We ran PBE on HgZnS<sub>2</sub> in P3m1 (remark: doubtful) and found that its formation enthalpy is -0.47 eV per atom.
When RuFeNiAl in F-43m (uniaxial strain ε = -1.6% along [111]) is calculated with PBE, the cell parameter a is 5.865 Å, the theoretical density is 7.991 g/cm^3, the average nearest-neighbor distance is 2.501 Å, the minimum distance from Al to its nearest neighbors is 2.497 Å, the distance from aluminum to the furthest atom in its first coordination sphere is 2.553 Å and the avg. transverse strain ε<sub>T</sub> is 0.379 %.
We ran rev-vdW-DF2 on MoVP<sub>2</sub>I<sub>2</sub> in P-6m2 (under 1.5 GPa pressure) and found that its cell parameter a is 3.614 Å, its c lattice constant is 12.09 Å, its theoretical density is 5.617 g/cm^3, its average nearest-neighbor distance is 2.544 Å, its minimum distance from P to its nearest neighbors is 2.248 Å and its distance from phosphorus to the furthest atom in its first coordination sphere is 2.370 Å.
We ran PBE+D3(BJ) on demicheleite-(Br) (BiSBr) (uniaxial strain ε = +2.4% along [001]) and found that its electron effective mass is 0.38 m_0.
When body-centered cubic Au is calculated with PBEsol, the ⟨v<sub>F</sub>⟩ is 13.94 10⁵ m/s.
When HfSi4C5 in I-4 is calculated with PET-MAD-S 1.6 (machine-learned potential), the elastic modulus C<sub>44</sub> is 153.7 GPa.
When CsPbBr<sub>2</sub>I in P4/mmm ((100) plane strained biaxially by -0.8%) is calculated with PBE+D3, the mean atomic volume is 44.6 Å3/atom.
We ran GFN1-xTB (tight binding) on GaAl<sub>2</sub>As<sub>3</sub> in Imm2 ((001) plane strained biaxially by +3%) and found that its mean atomic volume is 22.9 Å3/atom.